Simulation summary

AlBaGeH in No. 156, +1.6% uniaxial strain along [0001]
functional: PBE0@PBE
remark: doubtful: the step to a band edge, which was taken from another method's bands, may not hold here
calculated Eg: 1.7 eV

AlScYN3 in No. 156, -1% biaxial strain in the (0001) plane
functional: HSEsol
calculated Eg: 1.2 eV

body-centered cubic potassium metal
functional: PBE+D4
calculated Eg: 0.0 eV
measured: band gap 0 eV (bcc, a metal, no gap)

TiZr2TaN4 in No. 123
functional: PBE
calculated Eg: 0.0 eV

rocksaline MoMgN2, +1% biaxial strain in the (0001) plane
functional: HSE06@PBE
calculated Eg: 1.1 eV

Li3AgCl4 in Pm-3m
functional: HSE06@PBE
calculated Eg: 3.2 eV

NbRu2 in I4/mmm
functional: r²SCAN+SOC
calculated Eg: 0.0 eV

AlCuCoNb in No. 99
functional: PBEsol
calculated Eg: 0.0 eV

Nb2VCN2 in No. 139
functional: r2SCAN
calculated Eg: 0.0 eV

AlBN2 in R3m, -1.6% biaxial strain in the (0001) plane
functional: HSE06@PBE
calculated Eg: 4.3 eV

Al2WTi3C2 in No. 156
functional: PBEsol
calculated Eg: 0.0 eV

Ga2AlAs2Sb in I-4m2
functional: rSCAN
calculated Eg: 0.7 eV